Simulation summary

rev-vdW-DF2 gives Al(C2H5)2Cp adsorbed on Al/Ir-terminated IrAl(110) (remark: this method missed its lab check on binding energies) a ΔG_ads (harmonic approximation, 200 °C, 10 Pa) of -1.60 eV, a ΔG_ads (harmonic approximation, 300 °C, 10 Pa) of -1.25 eV and a ΔG_ads (harmonic approximation, 400 °C, 10 Pa) of -0.90 eV.